According to SevenNet-0 (machine-learned potential), Sn$_{3}$Si (space group P$\bar{4}$m2) has a Hill shear modulus of 14.58 GPa, a VRH Young's modulus of 39.73 GPa, an elastic stiffness coefficient c$_{11}$ of 65.72 GPa, an elastic stiffness coefficient c$_{12}$ of 36.38 GPa, an elastic stiffness coefficient c$_{13}$ of 40.37 GPa and an elastic stiffness coefficient c$_{33}$ of 68.00 GPa. At the r2SCAN meta-GGA level, Rb$_{2}$TeI$_{6}$ (space group Fm$\bar{3}$m) shows a mass per unit volume of 4.321 g/cm3, a nearest-neighbor distance averaged over all atoms of 3.218 Å, a cell length a of 11.77 Å and a ⟨d⟩ from the Te site to its 6 NNs of 2.948 Å.